Computed values

the product complex of the gas-phase reaction Hf(CH3)2Cp2 + SiF(OSiH3)3 → Hf(CH3)Cp2F + Si(CH3)(OSiH3)3 (singlet; second reactant: a molecular model of a fluoride; surface modeled: silica) was studied in r2SCAN-D4//ωB97X-D3(BJ) (remark: not checked against measurements), where its H − H(separated reactants) at 298 K equals -108.3 kJ/mol.